Calculated properties

r²SCAN run on La2Ag3Zn4Al (P-4m2) finished: (ρλ)_max (worst transport axis) = 25.3 ×10⁻¹⁶ Ω m²
r2SCAN+rVV10 run on strontium aluminum antimonide (SrAlSb) (No. 62) finished: (ρλ)_max (worst transport axis) = 444 ×10⁻¹⁶ Ω m²
r²SCAN run on LaNiSi2 (Cmcm) finished: (ρλ)_max (worst transport axis) = 25.8 ×10⁻¹⁶ Ω m²
r²SCAN run on beta-USi2 (P6/mmm) finished: (ρλ)_max (worst transport axis) = 35.3 ×10⁻¹⁶ Ω m²
r²SCAN run on intermetallic Ba2MgZn3 (No. 63) finished: (ρλ)_max (worst transport axis) = 85.2 ×10⁻¹⁶ Ω m²
r²SCAN run on intermetallic Zr2PtAl3 (No. 194) finished: (ρλ)_max (worst transport axis) = 37.9 ×10⁻¹⁶ Ω m²
r²SCAN run on intermetallic Mg5Ag12Al2 (No. 12) finished: (ρλ)_max (worst transport axis) = 17.9 ×10⁻¹⁶ Ω m²
r²SCAN run on intermetallic Sr2Au6Sn3 (No. 189) finished: (ρλ)_max (worst transport axis) = 31.5 ×10⁻¹⁶ Ω m²